{"compound": "CaTiO3-based perovskite alloy with 4 Na on the Ca sublattice and 4 Ta on the Ti sublattice per 8 formula units", "system": "one quasi-random cell, stress-free, space group P1, pseudocubic axes a ≤ b ≤ c, single domain at 0 K and fixed strain", "method": "PBEsol", "remark": "the same calculation in r2SCAN+rVV10 missed its lab check; the perovskite cell's tilts and polarity may come from its cation order; the cell is polar, so this may be a frozen ferroelectric's response; r2SCAN+rVV10 overestimates undoped CaTiO3's permittivity", "lowest eigenvalue of ε(0)": 88.2, "intermediate principal static dielectric constant": 126, "largest principal static dielectric constant": 160}
{"compound": "amorphous InGaZnO_x (In/Ga/Zn molar ratio 1/1/4)", "system": "O atom (bonded to 4 Zn; 2.90 Å from the defect) at interstitial H (charge -1; as H on metal; nearest metals Zn at 1.6 Å, Zn at 1.7 Å, In at 2.9 Å, In at 2.9 Å and Zn at 3.0 Å)", "method": "LAK on r2SCAN geometries", "remark": "such values missed their lab check; a learned potential made the glass; usually not the lowest form at this charge", "¹⁷O QCC (C_Q) [MHz]": 1.78}
{"compound": "bare, unpassivated (-111) surface of the monoclinic polymorph of HfO2", "system": "F atom (in F4W; bonded to W, and to Hf of the surface; F-W 2.25 Å, F-surface Hf 2.06 Å) of the adsorbed product of the step WF5* → WF4* + F* (earlier: WF6 dissociates at its bond to F), coverage 0.76 per nm²", "method": "HSE06 ΔSCF on r2SCAN+rVV10 geometries", "remark": "its lab check passed, but had no case like this; the product may have lower forms", "F 1s binding energy (referenced to the vacuum level of the adsorbate-free surface, calibrated to one measured line) [eV]": 690.03}
{"compound": "SiGe:S (F-43m, N_S = 3.7×10²⁰ cm⁻³, 1.56% of Si sites)", "system": "ordered alloy, periodic array of neutral dopants, at the undoped r2SCAN lattice, site symmetry -43m, no spin-orbit coupling", "method": "LAK on r2SCAN geometries", "remark": "not checked against measurements; another form is close in energy, and other methods may prefer it; its carriers are neither clearly free nor bound", "calculated average energy of the dopant-induced band in the gap above Ev [eV]": 0.90, "calculated E_min − E_VBM for the impurity band in the gap [eV]": 0.53, "calculated E_max(in-gap impurity band) − Ev [eV]": 1.03, "in-gap impurity band filling [%]": 98, "S contribution to the impurity band in the band gap [%]": 13, "degree of localisation of the in-gap impurity band on the atoms neighbouring S [%]": 43}
{"compound": "a-InGaO (In:Ga = 2:1)", "system": "O atom (bonded to 1 In and 2 Ga; to 2 In and 2 Ga without the defect; 2.90 Å from the defect) at an O vacancy (charge +2; the missing O was bonded to 2 In and 1 Ga; nearest metals In at 2.2 Å, In at 2.2 Å, Ga at 2.9 Å, In at 3.1 Å and Ga at 3.2 Å)", "method": "r²SCAN", "remark": "not checked against measurements; a learned potential made the glass; without the cell's charged background, about 0.2 eV higher per unit of positive charge; with the core hole its sign may differ", "initial-state O 1s binding energy relative to the average for oxygen in the defect-free film [eV]": 0.51, "initial-state chemical shift of the O 1s XPS binding energy from the same atom's defect-free value [eV]": 0.11}
{"compound": "amorphous Ga-Zn oxide (Ga:Zn = 2:1)", "system": "Ga atom (bonded to 4 O and 1 H; to 5 O without the defect; 1.79 Å from the defect) at an O vacancy holding one H (charge +1; as H on metal; the missing O was bonded to 2 Ga and 2 Zn; nearest metals Zn at 1.9 Å, Ga at 1.9 Å, Zn at 2.4 Å, Ga at 2.4 Å and Zn at 3.4 Å)", "method": "r²SCAN", "remark": "such values missed their lab check; a learned potential made the glass", "C_Q(⁷¹Ga) [MHz]": -20.4, "ηQ": 0.84}
{"compound": "bixbyite In2O3", "space_group": "Ia-3", "system": "C on O's site next to interstitial H, net spin 0 μB at charge +3 and 1 μB at charge +2, in a metastable form at charge +3", "method": "HISS", "remark": "it has rearranged away from the named sites; one charge is never the lowest (negative U)", "generalised configuration coordinate offset ΔQ between the +3 and +2 charge states [amu^½ Å]": 4.16, "largest atomic displacement between the +3 and +2 charge states [Å]": 0.41}
{"compound": "the reaction SiH4* → SiH3* + H* on Ru/Si-terminated CsCl-type RuSi(110) precovered with 8.2 Cl per nm²", "system": "0.97 nm² cell", "method": "RPBE//rev-vdW-DF2", "remark": "not checked against measurements; the surface itself rearranges; the layer rearranges into a lower form than its reference; the layer has a lower arrangement that the search missed; the search may have missed a lower arrangement of the layer", "ΔEr (each adsorbed species calculated separately) [eV]": 0.14}